First-principles data

## D03 Fe3Ge, antimony substituting for iron (Sb_Fe) (next to 8 Fe), 1 in 24
r²SCAN results
lattice parameter a: 5.828 Å
avg. dopant–NN distance (8 neighbors): 2.529 Å
relative variation of the volume per atom: 3.980 %

## AlCuPt2 in P4/mmm, germanium substituting for platinum (Ge_Pt), 1 in 16
r²SCAN results
lattice parameter a: 3.929 Å
c lattice constant: 3.584 Å
avg. dopant–NN distance (12 neighbors): 2.708 Å
relative variation of the volume per atom: 0.582 %

## Nb2HfTe6 in C2/m
r2SCAN+D3(BJ) results
lattice parameter a: 14.89 Å
length of lattice vector b: 3.702 Å
c lattice constant: 9.478 Å
calculated density: 7.581 g/cm^3
mean NN distance: 2.767 Å
conventional unit cell angle β: 108.7 deg

## Mg2SrH6 in P-31m, gold substituting for magnesium (Au_Mg), 1 in 6
HSE results
lattice parameter a: 5.218 Å
c lattice constant: 5.073 Å
avg. dopant–NN distance (6 neighbors): 1.979 Å
relative variation of the volume per atom: -0.862 %